Within DFT-r2SCAN, monoclinic Pt₃W in C2/m is found to have an E_f of -0.3 eV atom⁻¹.